Computed values

Q: What does HSE give for an N atom (bonded to 1 H at 1.01 Å and 3 Ga at 1.93 to 1.95 Å; bonded to the added H; 0.9 Å into the GaN from the interface at the N face (000-1) of GaN) at interstitial H (charge +1; 0.1 Å into the amorphous SiO2 from the interface at the N face (000-1) of GaN) in a stack of SiO2/GaN structure with polar interfaces (remark: one small model of the interface)?
A: The net charge on N from ground-state IAO population analysis is -0.82 e.

Q: What does r2SCAN+rVV10 give for GeH4 adsorbate on Si(111) with a complete Si–Cl termination layer (molecular adsorption, coverage 0.87 nm⁻²)?
A: The net Bader charge of the adsorbate is 0.01 e and the E_vac(after adsorption) − E_vac(before adsorption) is 0.01 eV.

Q: What does HSE06 + transition-state theory with a kT/h prefactor give for a regular Al-O bond near the interface of Al2O3 on GaN(0001) (1.1 Å into the amorphous Al2O3 from interface 2, the N face, (000-1), of GaN against Al2O3, total charge 0, reaction: among the atoms of Al-O + HF, a step that breaks Al-O and O-H and forms Al-O and O-H) (remark: one path at one site in one model; a more direct path may be much lower; not checked against measurements)?
A: The base-10 logarithm of the zero-point-corrected forward rate in s⁻¹ at 125 °C is -16.3, the base-10 logarithm of the zero-point-corrected forward rate in s⁻¹ at 400 °C is -4.2, the base-10 logarithm of the reverse rate constant (s⁻¹) including zero-point energy at 125 °C is -11.7 and the base-10 logarithm of the reverse rate constant (s⁻¹) including zero-point energy at 400 °C is -1.4.

Task: estimate the r2SCAN+rVV10 on rev-vdW-DF2 geometries result for an ordered monolayer of the thiol C8H18S (R-SH → RS* + H*, R = octyl, H* on a surface anion) on bare rutile GeO2(110) (areal density 3.74 nm⁻², 2-molecule supercell) (remark: this kind of calculation missed its lab check; sensitive to the slab's thickness; such changes were mostly too negative).
Answer: surface-dipole contribution to the work function change on coating (vacuum-level step, no band bending) -1.84 eV

Q: What does r²SCAN give for an In atom (bonded to 7 O; 3.67 Å from the defect) at an O vacancy with one H 3.0 Å away (charge -1; as H on metal; the missing O was bonded to 1 In, 1 Ga and 1 Zn; the metals nearest to the vacant site are Zn at 1.6 Å, In at 2.0 Å, Ga at 2.5 Å, Zn at 3.1 Å and Zn at 3.5 Å) in amorphous InGaZnO4 (cooled at 270 K/ps) (remark: not checked against measurements; a learned potential made the glass; it may ionize in a larger cell; metals trap two of the electrons, and in HSE06 such forms are almost never as stable as charge +1; includes a lasting rearrangement of the glass; without the cell's charged background, about 0.2 eV higher per unit of positive charge; with the core hole its sign may differ)?
A: The In 1s binding energy shift in the initial-state approximation, relative to the In mean in the pristine film is 0.02 eV and the defect-induced initial-state shift in the In 1s binding energy of the same atom is 0.17 eV.

Q: What does rev-vdW-DF2 give for (CH3)2NNH2(a) → N(CH3)2(a) + NH2(a) on bromine-precovered molybdenum (110) at 5.3 Br nm⁻² (supercell area of 1.12 nm²) (remark: the layer rearranges into a higher form than its reference, and a lower one may exist)?
A: The TS bond distance of the cleaving N–N bond is 1.85 Å, the transition-state imaginary-mode wavenumber with immobile slab atoms, sign dropped is 502 cm-1, the net charge on the adsorbate at the saddle point (Bader partitioning) is -0.20 e and the zero-point vibrational energy correction to the forward reaction barrier is -0.08 eV.

Task: estimate the r2SCAN+rVV10//rev-vdW-DF2 result for the step CH3NCH* → CH3N* + CH* on the θ phase of CuAl2, (101) facet, Al/Cu-terminated (remark: the same calculation in rev-vdW-DF2 missed its lab check; a lower path, on which other bonds change too, may exist).
Answer: barrier height from the adsorbed reactant to the transition state 1.68 eV

Q: What does r2SCAN+rVV10 give for polar orthorhombic HfO2 with Ti substituting for 6.25% of the cations ((111) layer under equibiaxial strain of -2%, one Hf30Ti2O64 special quasi-random cell, domain-wall-free switching through Pbcm with oxygen displaced across the cation layers)?
A: The average relative displacement of anions and cations on polarization reversal is 0.652 Å and the path-averaged Z* per anion is -2.03 e.

Q: What does r2SCAN+rVV10 with HSE06 band edges give for Mo at an interstitial site (Mo_i) in AlGaSb2 (No. 115) (alloy with ordered site occupancies) (remark: a lower state may be missing; spin-orbit coupling matters here, and is left out; less sure for a partly filled d or f shell)?
A: The donor level (0/1+) above Ev is 0.48 eV and the donor level (0/1+) below Ec is 0.61 eV.

Q: What does LAK on r2SCAN geometries give for a Ga atom (neighbours O at 1.82, 1.89 and 1.93 Å; H at 1.56 Å; nearest metal Ga at 2.88 Å; 1.56 Å from the defect) at an O vacancy with one H 3.0 Å away (charge +1; as H on metal; the missing O was bonded to 2 In and 2 Ga; the metals nearest to the vacant site are In at 2.2 Å, Ga at 2.4 Å, Ga at 2.4 Å, In at 2.8 Å and Ga at 3.4 Å) in In-Ga-O in the amorphous phase (In:Ga at. ratio 1:1) (remark: such values missed their lab check; a learned potential made the glass)?
A: The ⁷¹Ga NMR quadrupolar coupling parameter C_Q is 26.3 MHz and the EFG asymmetry parameter η is 0.86.

Task: estimate the r2SCAN+rVV10 result for the reaction NH2* → NH* + H* (ligand's decomposition on a metal; following NH3 → NH2* + H) on clean platinum (111) surface (1.07 nm² supercell) (remark: its electronic state is in doubt).
Answer: TS bond length of the N–H bond that is cleaved 1.42 Å and lower-bound estimate of the transition structure's imaginary frequency 1145 cm-1

Task: estimate the PBEsol on r2SCAN geometries result for Sb at an interstitial site (Sb_i) in nickel monosilicide (NiSi) (No. 62) (remark: not checked against measurements; it pushes an atom of Si off its site).
Answer: dissolution energy of Sb, referenced to bulk Sb 4.58 eV

Task: estimate the PBEsol on HSE06 geometries result for Ru on Zr's site in monoclinic ZrO2 (P21/c) (charge 0, spin 1, about C1 symmetry, nucleus: Zr with 7 O at 2.06 to 2.30 Å, 3.34 Å from the atom with the most spin) (remark: hardly checked against measurements for such a metal; the isotropic part lacks core polarization).
Answer: axial hyperfine parameter b of ⁹¹Zr (defined by A∥ = a + 2b) -0.85 MHz

Task: estimate the r²SCAN result for an In atom (bonded to 5 O and 1 H; to 6 O without the defect; 2.30 Å from the defect) at an O vacancy holding one H (charge -1; as H on metal; the missing O was bonded to 2 In and 2 Ga; nearest metals Ga at 1.8 Å, In at 2.3 Å, In at 2.6 Å, Ga at 3.4 Å and Ga at 3.5 Å) in In-Ga-O in the amorphous phase (In:Ga at. ratio 3:1) (remark: such values missed their lab check, which had only other elements; a learned potential made the glass; the structure isn't a minimum in HSE06; it may ionize in a larger cell; metals trap two of the electrons, and in HSE06 such forms are almost never as stable as charge +1; includes a lasting rearrangement of the glass).
Answer: C_Q(¹¹⁵In) -217 MHz and EFG asymmetry parameter η 0.87

Task: estimate the ωB97X-D3(BJ) result for the transition state of the gas-phase protolysis TaI5 + H2O2 → Ta(OOH)I4 + HI (singlet path).
Answer: interatomic distance R(Ta-I) of the cleaving bond 3.01 Å, Mayer bond order (MBO) of the Ta–I bond being broken 0.57, interatomic distance R(H-O) of the cleaving bond 1.42 Å, Mayer bond order (MBO) of the H–O bond being broken 0.24, d(Ta–O) of the forming bond 2.09 Å and BO_Mayer(Ta–O) of the forming bond 1.02

Q: What does r²SCAN give for Al on Si's site next to interstitial H in ZrSiO4 (I41/amd) (charge 0, C1 symmetry, local vibrational mode: the 2nd highest of 4, a bend or wag of H across its bond to O) (remark: may lie within the host's longitudinal optical band)?
A: The harmonic wavenumber ν̃ is 1156 cm-1 and the harmonic vibrational frequency with ¹⁸O substituted for ¹⁶O at an O site 0.98 Å from the defect H atom is 1154 cm-1.